DFT results

Crystal, Symmetry, Functional, Remark, top zone-centre optical mode [cm^-1]
CsNa2Bi, Fm-3m, PBEsol+D3, without LO-TO splitting, 151
Sr2ZrTiO6, P21/c, SevenNet-0 (machine-learned potential), without LO-TO splitting, 773
LuPo, Fm-3m, vdW-DF, without LO-TO splitting, 104
CoPd4In, Cmmm, PBEsol, without LO-TO splitting, 223
Ca2RuBiO6, C2/m, PET-OMat-S (machine-learned potential), without LO-TO splitting, 658
Cd4Pd6SnPb, C2/m, PET-OMat-S (machine-learned potential), without LO-TO splitting, 160
NiAs-type TiTe, -, HSE06, without LO-TO splitting, 259
Ru2MoCrN4, P-6m2, SevenNet-l3i5 (machine-learned potential), without LO-TO splitting, 759
SrCoF4, Cmcm, PET-OMat-S (machine-learned potential), without LO-TO splitting, 543
YGa4, P21/m, r2SCAN, without LO-TO splitting, 285
AgNa2Cl3, P-3m1, LDA, without LO-TO splitting, 249
CoAgCuAl, Pmmm, MACE-MPA-0 (machine-learned potential), without LO-TO splitting, 285